Computed values

We ran DFT (PBEsol) on In/La co-substituted wurtzite AlN with cation-site fractions of 8.33% In and 8.33% La (unstressed, one Al40In4La4N48 SQS, uniform polarity inversion across the flat-layer hexagonal state) (remark: the same calculation in r2SCAN+rVV10 missed its lab check; real films switch at far lower fields) and found that its forward-switching intrinsic Ec, from the steepest gradient of the energy–polarization path is 29.9 MV/cm and its homogeneous-switching coercive field from the path's steepest slope, backward is 29.2 MV/cm.
We ran RPBE on Mo segregated to the Ir(111)/Ru(0001) coherent interface (one solute atom per 0.77 nm², with Ru strained 0.5% and 0.5% to fit a 1:1 surface-cell match at 0° rotation) (remark: the same calculation in r2SCAN missed its lab check; an idealized interface, with no sites tried inside the Ru; the conductor would break within itself first) and found that its change in ideal work of separation per segregant atom, Rice-Wang thermodynamic model, segregant on the Ru fracture surface (negative if embrittling) is 2.05 eV.
We ran rev-vdW-DF2 on the reaction MoO2Cl2* → MoOCl2* + O* on Mo(110) precovered with 14.3 Al per nm² (1.12 nm² cell) and found that its length of the breaking Mo-O bond in the transition state is 2.86 angstrom, its magnitude of the TS imaginary frequency with the slab atoms held fixed is 76 cm^-1, its net adsorbate charge at the transition state from Bader analysis is -4.33 e and its ΔE_ZPE‡ for the forward reaction is -0.02 eV.
When octafluorocyclobutane adsorbed on bare Ta(110) (intact molecule, surface coverage 0.81 nm^-2) is calculated with r2SCAN+rVV10 (remark: this method missed its lab check), the adsorption energy, defined as E(adsorbate/surface) − E(surface) − E(free adsorbate) is -0.36 eV.
We ran HSE06 ΔSCF on r2SCAN geometries on a Ga atom (neighbours O at 1.81, 1.89 and 1.91 Å; H at 1.61 Å; nearest metal In at 2.97 Å; 1.61 Å from the defect) at an O vacancy holding one H (charge -1; as H on metal; the missing O was bonded to 3 In and 1 Ga; nearest metals Ga at 1.9 Å, In at 2.4 Å, In at 2.6 Å, In at 2.7 Å and In at 3.1 Å) in a-In-Ga-O (cation ratio In:Ga = 1:1) (remark: not checked against measurements; a learned potential made the glass; it may ionize in a larger cell; metals trap two of the electrons, and in HSE06 such forms are almost never as stable as charge +1; includes a lasting rearrangement of the glass; without the cell's charged background, about 0.2 eV higher per unit of positive charge) and found that its EB(Ga 2p) − ⟨EB(Ga 2p, defect-free film)⟩ is 0.04 eV.
We ran r2SCAN with HSE06 band edges on Nb on the Ga site in GaAl3P4 [P-43m] (ordered alloy) and found that its most positive stable charge state is 2 e and its lowest thermodynamically stable charge state is 0.00 e.
When the reaction Hf(N(CH3)2)3Cp(g) + 2 SiH3Cl(g) → HfSi(s) + SiCl2(g) + 4 C2H4(g) + 3 HCN(g) + 5 H2(g) is calculated with optB88-vdW//rev-vdW-DF2 (remark: this method missed its lab check, putting depositions too far uphill), the electronic contribution to the reaction energy is 9.47 eV, the reaction free energy ΔG(T = 200 °C, pi = 1 bar for each gas) is 1.60 eV, the reaction free energy ΔG(T = 300 °C, pi = 1 bar for each gas) is 0.18 eV and the reaction free energy ΔG(T = 400 °C, pi = 1 bar for each gas) is -1.24 eV.
We ran r2SCAN+rVV10 on the removal of one surface atom as H2O(g) on α-quartz SiO2(10-10) with 7.6 vicinal silanols per nm², after adsorbing 1.5 HCl per nm² (simulation cell with a 1.31 nm² cross-section parallel to the surface) (remark: not checked against measurements; an upper bound) and found that its energy cost of removal at the easiest site found, with any ligands abstracted from the surface is 1.05 eV.
When an O atom (neighbours Ga at 1.80 Å (which has 4 O), In at 2.03 Å (5 O)) in amorphous In-Ga-Zn-O (In:Ga:Zn = 1:4:1) (pristine, quenched model 2, 1 eV broadening, energies calibrated against the measured ZnO peak) is calculated with r2SCAN with a full core hole (remark: not checked against measurements; a learned potential made the glass), the absolute height of the 1st of 3 peaks in the oxygen K-edge absorption spectrum is 0.96 Mb, the oxygen K-edge photoabsorption cross section at peak 2 of 3 is 0.74 Mb and the O K-edge NEXAFS cross section at the 3rd of 3 maxima is 0.61 Mb.
We ran RPBE on r2SCAN geometries on an added Zr atom in a-TaN (largest-void insertion with ionic relaxation, mean of the per-site values) (remark: the same calculation in r2SCAN missed its lab check; a learned potential made the glass; an estimate, as the glass settled further at some sites; single hops understate the barrier to diffusion) and found that its solution energy at the saddle point of the lowest-barrier hop, relative to bulk Zr is 1.56 eV.
When the dissociation of adsorbed RhF6 into adsorbed RhF5 and F on Zn-precovered Rh(111) (15.9 Zn atoms per nm²) (1.01 nm² of surface per periodic cell) is calculated with harmonic transition-state theory on optB88-vdW//rev-vdW-DF2 (remark: the same calculation in rev-vdW-DF2 missed its lab check on clean surfaces' barriers; may be too fast, as any rise to the separated fragments isn't counted; further bonds break past the saddle), the log10 of the fraction of gas-phase collisions with the surface that lead to reaction at 300 °C is 0.0.
When the Ir(MeCp)(COD)/N2H4 process for thermal ALD of Ir on Ir(100) (doses: 10 Pa for 2 s then 100 Pa for 10 s, with 5 s purges, cod: 1,5-cyclooctadiene) is calculated with a mean-field microkinetic model on rev-vdW-DF2 (worse than guessing on published processes) (remark: this model missed its lab check; the model has no sink for the precursor's carbon, so any that stays limits growth; no sign that the precursor is stable; rests on which adsorbates are assumed to crowd each other; the precursor may go on decomposing, so the real window may end far lower; the film may be impure), the upper temperature limit of the ALD window (scanned from 50 to 400 °C) is 400 °C.